DFT results

According to DFT (r2SCAN), a neutral Ni(Cu) center in PtNiCu2 (#139) (32-atom cell, from the pure elements) (remark: doubtful: the cells may be in different spin or electronic states, so their differences needn't come from the stated change) has an energy of formation of -0.17 eV.

At the DFT (r2SCAN) level, a neutral v(N) center in Zr2GaN (#160) (28-atom cell, from the pure elements) shows an energy of formation of 4.75 eV.

At the MACE-MPA-0 (machine-learned potential) level, a neutral Al vacancy in ZrIrPdAl (F-43m) (32-atom cell, from the pure elements) shows an energy of formation of 2.33 eV.

According to MACE-MPA-0 (machine-learned potential), a neutral C(i) center in Nb10Si6C (#162) (34-atom cell, from the pure elements) has an energy of formation of -0.92 eV.

At the DFT (LDA) level, a neutral v(Sn) center in Sc6Sn2O (#225) (36-atom cell, from the pure elements) (remark: doubtful: it includes the strain energy of another functional's geometry) shows an energy of formation of 3.96 eV.

At the DFT (r2SCAN) level, a neutral P(Sb) center (site 1 of 3) in ordered GaP0.125As0.5Sb0.375 (#160) (48-atom cell, from the pure elements) shows an energy of formation of -0.72 eV.

At the DFT-PBEsol level, a neutral v(Ir) center in Ta2IrGa3 (#194) (36-atom cell, from the pure elements) shows an energy of formation of 1.74 eV.

According to MS-PBEl, a neutral Sb vacancy (site 1 of 3) in In4Ga3Sb7 (R3) (28-atom cell, from the pure elements) (remark: doubtful: it includes the strain energy of another functional's geometry) has an energy of formation of 2.39 eV.

According to hybrid DFT (HSE06), a neutral Si interstitial in Pt7ZnSi2 (I4/mmm) (30-atom cell, from the pure elements) (remark: doubtful: it includes the strain energy of another functional's geometry) has an energy of formation of 0.31 eV.

According to vdW-DF3-opt2, a neutral W vacancy in TiTaWRu (P4mm) (32-atom cell, from the pure elements) (remark: doubtful: it includes the strain energy of another functional's geometry) has an energy of formation of 2.68 eV.

According to MACE-MPA-0 (machine-learned potential), a neutral Co(B) center in Ti3Co5B2 (#127) (40-atom cell, from the pure elements) has an energy of formation of 2.75 eV.

According to vdW-DF3-opt2, a neutral H(i) center in InSb2O4Br (#123) (32-atom cell, from the pure elements) (remark: doubtful: it includes the strain energy of another functional's geometry) has an energy of formation of 1.68 eV.

At the rVV10 level, a neutral Te vacancy (site 2 of 3) in W3MoS5Te3 (Pm) (24-atom cell, from the pure elements) shows an energy of formation of 1.89 eV.

At the hybrid DFT (HSE06) level, a neutral v(Zr) center (15-fold site) in Zr3AlO (#63) (30-atom cell, from the pure elements) (remark: doubtful: it includes the strain energy of another functional's geometry) shows an energy of formation of 2.83 eV.

According to TM, a neutral Nb(Ta) center in TiTaNbRu3 (#99) (24-atom cell, from the pure elements) (remark: doubtful: it includes the strain energy of another functional's geometry) has an energy of formation of 0.29 eV.

At the vdW-DF-cx level, a neutral In(i) center in Y4Ni2InSn4 (#2) (33-atom cell, from the pure elements) (remark: doubtful: it includes the strain energy of another functional's geometry) shows an energy of formation of 0.96 eV.